Computed values

DFT-r2SCAN run on As1 Ba1 O6 Sb1 (space group P312, no. 149) finished: rms atomic displacement of barium per Cartesian direction at 0 K = 0.038 Å, rms atomic displacement of antimony per Cartesian direction at 0 K = 0.031 Å, rms atomic displacement of arsenic per Cartesian direction at 0 K = 0.034 Å, rms atomic displacement of oxygen per Cartesian direction at 0 K = 0.055 Å